Simulation summary

| compound | symmetry | theory | result |
|---|---|---|---|
| VScSr2O6 | Fm-3m | r2SCAN meta-GGA | maximum oxygen nuclear quadrupole resonance (NQR) frequency 0.305 MHz |
| quadruple perovskite strontium copper titanate | - | r2SCAN+U | maximum oxygen nuclear quadrupole resonance (NQR) frequency 0.645 MHz |
| Cs2LiGdI6 | Fm-3m | r2SCAN+rVV10 | maximum iodine nuclear quadrupole resonance (NQR) frequency 71.9 MHz |
| ReDyCaH6 | F-43m | r2SCAN meta-GGA | maximum hydrogen nuclear quadrupole resonance (NQR) frequency 0.047 MHz |
| ZrHfBa2O6 | Fm-3m | r2SCAN meta-GGA | maximum oxygen nuclear quadrupole resonance (NQR) frequency 0.118 MHz |
| spinel MgY2S4 | - | r2SCAN meta-GGA | maximum sulfur nuclear quadrupole resonance (NQR) frequency 2.65 MHz |
| RhSrNaH6 | F-43m | r2SCAN meta-GGA | maximum hydrogen nuclear quadrupole resonance (NQR) frequency 0.055 MHz |
| HfInLiBr6 | P-31c | r2SCAN+rVV10 | maximum bromine nuclear quadrupole resonance (NQR) frequency 57.6 MHz |